compound & space group & system & method & remark & result & experiment \\
\hline
C1 In1 Zr6 & R-3 & B substitutional on C, 1 in 4 & r2SCAN & - & lattice parameter a 8.650 Å; cell parameter along the c axis 7.845 Å; ⟨d$_{NN}$⟩ (dopant site, 6-fold coordination) 2.310 Å; relative change in volume per atom 0.579 % & - \\
Ni5SiS2 & I4/mmm & - & r²SCAN+D3(BJ) & - & lattice parameter a 3.494 Å; cell parameter along the c axis 16.83 Å; density 6.236 g/cm^3; average nearest-neighbor distance 2.249 Å; average distance from S to its 4 nearest neighbors 2.185 Å & - \\
thoreaulite (Ta$_{2}$SnO$_{6}$) & - & vanadium substitutional on Ta, 12.5% V & HSE06 & - & lattice parameter a 17.16 Å; lattice parameter b 4.840 Å; cell parameter along the c axis 5.555 Å; ⟨d$_{NN}$⟩ (dopant site, 6-fold coordination) 1.933 Å; relative change in volume per atom -1.390 % & - \\
As3 Bi1 Ga4 & C2 & In substitutional on Ga (next to 2 As and 2 Bi), 1 in 24 & r2SCAN & - & lattice parameter a 8.302 Å; lattice parameter b 11.77 Å; cell parameter along the c axis 4.126 Å; ⟨d$_{NN}$⟩ (dopant site, 4-fold coordination) 2.685 Å; relative change in volume per atom 0.952 % & - \\
iron distannide & I4/mcm & Nb substitutional on Fe, 12.5% Nb & r2SCAN & not the ground state & lattice parameter a 6.688 Å; cell parameter along the c axis 5.324 Å; ⟨d$_{NN}$⟩ (dopant site, 10-fold coordination) 2.868 Å; relative change in volume per atom 2.701 % & - \\
Co1 Ni2 Pd1 & P-6m2 & Zn substitutional on Pd, 1 in 9 & r2SCAN & - & lattice parameter a 2.569 Å; cell parameter along the c axis 8.267 Å; ⟨d$_{NN}$⟩ (dopant site, 12-fold coordination) 2.599 Å; relative change in volume per atom -0.557 % & - \\
As1 Ca1 Pt1 & I4$_{1}$md & Si substitutional on As (site 1 of 3), 8.33% Si & r2SCAN & - & lattice parameter a 4.190 Å; cell parameter along the c axis 43.87 Å; ⟨d$_{NN}$⟩ (dopant site, 3-fold coordination) 2.310 Å; relative change in volume per atom -0.356 % & - \\
Hf2Nb2CN3 & P4/mmm & - & r2SCAN & - & lattice parameter a 4.478 Å; cell parameter along the c axis 4.515 Å & - \\
Al5 Cu2 & I4/mmm & - & r2SCAN & - & lattice parameter a 2.790 Å; cell parameter along the c axis 26.03 Å; density 4.296 g/cm^3; average nearest-neighbor distance 2.646 Å; shortest nearest-neighbor distance 2.536 Å & - \\
Li1 Na1 Te1 & Pnma & P substitutional on Te, 1 in 8 & PBEsol & - & lattice parameter a 7.535 Å; lattice parameter b 4.508 Å; cell parameter along the c axis 8.230 Å; ⟨d$_{NN}$⟩ (dopant site, 9-fold coordination) 2.879 Å; relative change in volume per atom -2.946 % & - \\
Ge1 Ni1 Pd1 & P4/nmm & - & r2SCAN & - & lattice parameter a 3.613 Å; cell parameter along the c axis 6.212 Å; density 9.739 g/cm^3; average nearest-neighbor distance 2.392 Å; average distance from Ni to its 8 nearest neighbors 2.456 Å & a = 3.595, c = 6.272 Å (PbFCl type, X-ray diffraction), density 9.74 g/cm³ (PbFCl type, X-ray density, X-ray diffraction) \\
Al3 Ga2 Ru1 Sc3 & P31m & Cd substitutional on Ga, 1 in 6 & r2SCAN & - & lattice parameter a 6.674 Å; cell parameter along the c axis 4.159 Å; ⟨d$_{NN}$⟩ (dopant site, 9-fold coordination) 2.862 Å; relative change in volume per atom 1.447 % & - \\